DFT results

a-SiO2 surface, OH coverage 4.1 nm⁻², etch step (*O)2SiF(OH) + HF(g) + NH3(g) → (*O)SiF2(OH) + *OH + NH3(g) (HF breaking the Si-O back bond, with NH3 as the proton's relay), initial Si site coordination: 1 F at 1.59 Å + 3 O at 1.59/1.61/1.63 Å, A_cell = 1.45 nm² by HSE06-D3(BJ)//r2SCAN+rVV10 (remark: not checked against measurements; a better way to the gas may need less; one patch of a glass that a learned potential made; one site of one small amorphous model; the reference surface relaxed to a lower form; the surface is metastable, as it has a lower form) -> energy to desorb the gaseous product 0.77 eV